DFT results

transition-state theory on optB88-vdW//r2SCAN+rVV10 run on bare Cu(111), (cyclopentadienyl)tris(dimethylamido)hafnium adsorbed on a full inhibitor layer of HCOOH (bound by HCOOH → CHO2* + ½ H2; 6.7 per nm²), 1.48 nm² cell (remark: not checked against measurements; with estimated vibrations) finished: Arrhenius activation energy for molecular desorption (250 °C) = 1.04 eV, decadic logarithm of the molecular desorption rate constant in s⁻¹ at 150 °C = 6.7, decadic logarithm of the molecular desorption rate constant in s⁻¹ at 250 °C = 9.1, decadic logarithm of the molecular desorption rate constant in s⁻¹ at 350 °C = 10.7
r2SCAN meta-GGA run on peroxo species hosting self-trapped holes (charge state +2) in reduced-density a-InGaZnO₄ (4.75 g/cm³), on atoms within a few Å of an O site at the top of the valence band, originally bonded to Ga at 1.85 Å, Zn at 1.99 Å, In at 2.07 Å (remark: a learned potential made the glass; not checked against measurements, and a related check on crystals missed; one site in one model; the holes would rather be in the valence band) finished: (2+/0) defect level below the bottom of the conduction band = 1.71 eV, (2+/0) defect level above the top of the valence band = -0.63 eV
harmonic transition-state theory on r2SCAN+rVV10//rev-vdW-DF2 run on the reaction Al(CH3CH(CH2)CH3)* + H* → Al* + CH3CH(CH3)CH3* on Al-terminated RuAl(100) (remark: the same calculation in rev-vdW-DF2 missed its lab check on barriers) finished: log10 of the reverse rate coefficient in s⁻¹ per surface site at 300 °C, for unit coverages of the reacting species = -1.9
HSE06 (partly with r2SCAN force constants) + T-matrix and Boltzmann transport run on 3C-SiC (F-43m), Sc on Si's site, charge -1, no free-carrier scattering, 1e20 defects/cm³ (remark: the same calculation in r2SCAN missed its lab check on dopants that give free carriers; the defect's scattering is probably a little low; may not be converged in the phonon mesh; from a small supercell, whose images affect the defect strongly) finished: reduction in lattice thermal conductivity at 300 K = 51 %, additional thermal resistivity at 300 K = 2.0 m K/kW
ωB97M-V//ωB97X-D3(BJ) run on gas-phase fragmentation of precursor ion Sn(OH)₄⁺ to product ion Sn(OH)₃⁺ and neutral OH (remark: not checked against measurements) finished: energy of dissociation at 0 K = 1.16 eV
r2SCAN+rVV10 run on clean Ru(0001), reaction Si(nBu)(OH)3 → Si(nBu)(OH)2* + OH* (Si(nBu)(OH)3 = butyltrihydroxysilane), 1.01 nm² cell (remark: not checked against measurements) finished: reaction energy with the products still adsorbed, referenced to the separated reactants = -1.98 eV
r2SCAN+rVV10 run on bare W(110), Mo atom (bonded to 6 C) of intact adsorbed Mo(CO)6, coverage 0.88 per nm² (remark: at best metastable, as a reacted form is lower) finished: Mo-C bond length (min) = 2.06 Å, length of the longest molybdenum–carbon bond = 2.14 Å, height along the surface normal, measured from the adsorbate-free slab's topmost heavy atom = 2.5 Å
DFT (PBEsol) run on SiO₂(101) (α-cristobalite, 4.9 single silanols/nm²), band of the bend of OH bonded to Si (one mode per cell) at the reacting site after the step O-HfCl3* + H2S → O-HfCl2(SH)* + HCl (earlier: HfCl4 binds at O-H and loses Cl as HCl), 1.6 nm² cell (remark: not checked against measurements; the product may have lower forms) finished: IR band intensity per simulation cell (electric field along the surface normal) = 23 km/mol
r2SCAN-D4//ωB97X-D3(BJ) run on gas-phase dissociative ionization e⁻ + ZnMe(OMe) → Zn(OMe) + CH3⁺ + 2 e⁻ (remark: not checked against measurements) finished: thermochemical threshold at 0 K = 13.15 eV
r2SCAN meta-GGA run on layered hexagonal (held flat) AlN with Sc on 41.7% of the cation sites, clamped to the wurtzite phase's (0001) plane at -1% biaxial strain, one quasi-random Al28Sc20N48 cell (remark: not checked against measurements) finished: energy relative to the wz film = 254.5 meV per formula unit
LAK on r2SCAN geometries run on non-crystalline In–Ga–Zn oxide with [In]:[Ga]:[Zn] = 1:1:2, O atom (bonded to 1 In and 3 Zn at 1.84 to 2.21 Å), defect-free, quenched sample 1 (remark: such values missed their lab check; a learned potential made the glass) finished: ¹⁷O quadrupolar coupling constant C_Q = 2.51 MHz
PBEsol ΔSCF on r2SCAN+rVV10 geometries run on clean Mo(110), surface Mo atom (bonded to 10 Mo, and to S of the adsorbate; 0.1 Å above the adsorbate-free surface's top heavy atom; one of 2 alike) beside intact adsorbed EtSH, coverage 0.89 per nm² (remark: its lab check passed, but had no case like this; at best metastable, as a reacted form is lower) finished: Mo 3d5/2 binding energy (referenced to the Fermi level, calibrated to one measured line) = 227.70 eV, Mo 3d5/2 chemical shift referenced to the substrate's own Mo 3d5/2 line = -0.19 eV
HSE06 on r2SCAN geometries run on amorphous In-Ga-Zn oxide (In:Ga:Zn = 5:1:6), O atom (neighbours Zn at 1.93 Å (which has 3 O), Zn at 2.00 Å (4 O), Zn at 2.01 Å (4 O), Zn at 2.01 Å (4 O); 2.21 Å from the defect) at an O vacancy (charge +1; the missing O was bonded to 1 In and 3 Zn; nearest metals In at 1.6 Å, Zn at 2.0 Å, Zn at 2.2 Å, Zn at 2.6 Å and Zn at 3.0 Å) (remark: not checked against measurements; a learned potential made the glass; this form is never the stable one in HSE06) finished: isotropic ¹⁷O hyperfine constant a_iso = -61.0 MHz, ¹⁷O hyperfine coupling Axx (smallest-magnitude principal value) = -50.4 MHz, ¹⁷O hyperfine coupling Ayy (intermediate-magnitude principal value) = -50.7 MHz, largest-magnitude principal value of the ¹⁷O hyperfine tensor = -82.0 MHz
DD-PBE0 on HSE06 geometries run on silicon-I, Rhᵢ defect, charge 0, spin 1/2, about C2v symmetry, nucleus: Rh with 10 Si at 2.41 to 2.89 Å, part of the defect and with the most spin (remark: sensitive to the k-mesh) finished: Voronoi spin population of the atom = 0.375 electrons
r2SCAN meta-GGA run on non-crystalline In–Ga–Zn oxide with [In]:[Ga]:[Zn] = 1:3:2, O atom (bonded to 1 In, 1 Ga and 1 Zn; 2.95 Å from the defect) at an O vacancy (charge 0; the missing O was bonded to 2 In and 1 Ga; nearest metals In at 1.6 Å, Ga at 1.9 Å, In at 2.0 Å, Ga at 3.2 Å and Ga at 3.2 Å) (remark: such values missed their lab check; a learned potential made the glass) finished: ¹⁷O quadrupolar coupling constant C_Q = 4.57 MHz, quadrupole asymmetry parameter η = 0.64
HSE06 + transition-state theory with a kT/h prefactor run on regular Si-O bonding site near the all-amorphous interface of SiO₂ on InGaZnO₄, 0.1 Å into the amorphous InGaZnO4 from interface 2, total charge 0, reaction: Si-O + HF → Si-F + H-O (remark: one path at one site in one model; may include a change elsewhere in the stack; not checked against measurements) finished: log10(k_forward [s⁻¹]), ZPE included, at 125 °C = -5.0, log10(k_forward [s⁻¹]), ZPE included, at 400 °C = 2.5, decadic logarithm of the ZPVE-corrected rate constant of the reverse reaction in s⁻¹ at 125 °C = -1.2, decadic logarithm of the ZPVE-corrected rate constant of the reverse reaction in s⁻¹ at 400 °C = 4.8
r2SCAN on HSE06 geometries run on alpha-Al2O3 (R-3c), interstitial C, charge +1, spin 1/2, about C1 symmetry (remark: this charge is never the stable one) finished: spin population summed over all Al atoms = 0.03 electrons, spin population summed over all C atoms = 0.73 electrons, spin population summed over all O atoms = 0.24 electrons
r2SCAN+rVV10//rev-vdW-DF2 run on loss of one H atom from adsorbed C₂H₄ to the Rh(111) surface, leaving CH₂CH* and H*, at a carbon precoverage of 4.0 atoms per nm², 1.01 nm² cell (remark: not checked against measurements; the slab's lower magnetic state isn't used) finished: energy of reaction with all species adsorbed separately = 0.12 eV
r2SCAN meta-GGA run on cubic diamond (carbon), interstitial Li (Liᵢ) diffusion, path: the lowest for long-range travel, charge +1 (remark: this method missed its lab check) finished: energy barrier to migration with the cell volume changed hydrostatically by -1.5% = 1.958 eV, energy barrier to migration with the cell volume changed hydrostatically by +1.5% = 1.850 eV, migration energy at -2% biaxial strain in the (001) plane for the most favorable orientation = 2.030 eV, migration energy at +2% biaxial strain in the (001) plane for the most favorable orientation = 1.774 eV, migration energy at -1% strain under uniaxial stress along [110], most favorable orientation = 1.870 eV, migration energy at +1% strain under uniaxial stress along [110], most favorable orientation = 1.810 eV
DD-r2SCAN run on monoclinic HfO2 (P21/c), interstitial Ta, net spin 0 μB at charge +5 and 1 μB at charge +4 (remark: the same atoms are lower as another defect; an unsure charge correction; such values missed their lab check) finished: PL FWHM (0 K, electron capture, initial charge +5) = 0.52 eV
PBEsol + Boltzmann transport with a constant mean free path run on Li₄Ba₃Sb₄ (No. 71), r2SCAN structure, axes a < b < c (remark: the same calculation in r2SCAN missed its lab check; without dispersion, so weakly bound layers or chains may lie too far apart; it has a gap, or nearly one, in some functional, so may be no metal; a component's sign depends on the scattering that is assumed; so anisotropic that a polycrystal's value can lie far from the mean) finished: ordinary low-field Hall coefficient RH for B ∥ a at 295 K (negative for electrons) = 80.3 ×10⁻¹⁰ m³/C, low-field Hall coefficient R0 for H ∥ b at T = 295 K = 308 ×10⁻¹⁰ m³/C, 295 K low-field ordinary Hall coefficient (B along c, electrons negative, holes positive) = 39.5 ×10⁻¹⁰ m³/C, ordinary Hall effect (OHE) coefficient averaged over orientations at 295 K (weak field, negative for electrons) = 143 ×10⁻¹⁰ m³/C
DFT (PBEsol) run on rutile phase of TiO₂, (110) film clamped to the lattice of MoO2, space group Imma (remark: not checked against measurements) finished: E(strained) − E(stress-free) = 152.2 meV per formula unit, in-plane stress (σxx + σyy)/2 (tensile positive) = -8.8 GPa, in-plane film strain due to the basal lattice mismatch (positive if tensile) = 5.49 %, in-plane lattice-mismatch strain via c (negative if compressive) = -5.65 %
unimolecular rate theory on ωB97M(2)//PBE0-D3(BJ) run on gaseous HCHO, 10 Pa in 100 Pa of N2 (remark: the same calculation in ωB97M-V missed its lab check on main-group rates) finished: decadic logarithm of the overall unimolecular decomposition rate by single-step reactions, in s⁻¹, at 100 °C = -38.5, decadic logarithm of the overall unimolecular decomposition rate by single-step reactions, in s⁻¹, at 200 °C = -28.1, decadic logarithm of the overall unimolecular decomposition rate by single-step reactions, in s⁻¹, at 300 °C = -21.3, decadic logarithm of the overall unimolecular decomposition rate by single-step reactions, in s⁻¹, at 400 °C = -16.5
r2SCAN-D4/SMD//B3LYP-D4 run on the aqueous cleavage of the Si-O bond of Si(OSiH3)2F-OSiH3 (a cluster model of SiO2) by NH2O⁻, 3 further explicit waters, etchant at 1 mol/L, associative path (remark: this method missed its lab check) finished: Gibbs free energy change from the separated reactants to the product complex at 25 °C = -26.3 kJ mol⁻¹
r2SCAN-D4//ωB97X-D3(BJ) run on the gas-phase dissociative ionization e⁻ + MgH(NHMe) → MgH⁺ + NHMe + 2 e⁻ (remark: not checked against measurements) finished: thermochemical threshold at 0 K = 10.01 eV
RPBE//rev-vdW-DF2 run on CH–TiSi₂(131) adsorption system (Strukturbericht C54 substrate, Si/Ti termination, Miller indices in the a < b < c setting) (remark: the same calculation in rev-vdW-DF2 missed its lab check) finished: formation energy (reference species: CH₄(g), H₂(g)) = 1.21 eV
transition-state theory on ωB97M-V//r2SCAN+rVV10 run on a-Ta₂O₅ slab with 4.7 surface OH per nm², reaction [C2H3O2]* + MoO2Cl2 → Cl* + [C2H3O2]MoO2Cl* at a full inhibitor layer of acetic acid (bound by AcOH + OH* → C2H3O2* + H2O; 3.9 per nm²), less one molecule per cell,, 1.27 nm² cell, gas at 10 Pa (remark: not checked against measurements; one patch of a glass that a learned potential made; the slab has a lower form; with estimated vibrations) finished: lg(k/s⁻¹) for the reaction starting from the adsorbed state, 400 °C = 7.8
scalar-relativistic LDA run on an isolated pair of neutral He and Br atoms, lowest electronic state found, head-on collision, by centre-of-mass energy (remark: not checked against measurements) finished: classical turning point at 1000 eV = 0.2369 Å, classical turning point at 3000 eV = 0.1356 Å
CCSD(T)//ωB97X-D3(BJ) run on electron-attachment-induced NH₃ loss from gas-phase BH₂(NH₃) giving BH₂⁻ (remark: not checked against measurements; a ground state's spin is unsure) finished: thermochemical threshold at 0 K = 1.02 eV
r2SCAN on HSE06 geometries run on beta-silicon nitride, (P_Si + P_Si) complex, charge +1, spin 1/2, about C1 symmetry, nucleus: P with 4 N at 1.68 to 2.08 Å, part of the defect and with the most spin (remark: this charge is never the stable one; the isotropic part lacks core polarization) finished: isotropic ³¹P hyperfine coupling constant = 3210 MHz, axial hyperfine parameter b of phosphorus-31 (with A∥ = a + 2b) = 147 MHz
DFT (PBEsol) run on iridium monosilicide (IrSi) (No. 62), O atoms randomly occupying interstitial sites, 12.0 per 100 lattice sites (remark: a cell changed shape, which a film might not allow) finished: mass density = 12.0 g/cm³, relative volume difference from the pristine crystal with the same number of sites (uncertain by 0.5 percentage points or more) = 10.6 %
r2SCAN meta-GGA run on interstitial Cu in amorphous GeSe, charge +1, mean over cells (remark: a learned potential made the glass) finished: Bader charge of Cu in the initial-state minimum before the hop = 0.33 e, total spin moment at the initial state (IS) of the hop = 0 μ_B, d_min(Cu–X), X = any atom, migration initial state = 2.34 Å, host strain energy at the start of the migration path = 0.50 eV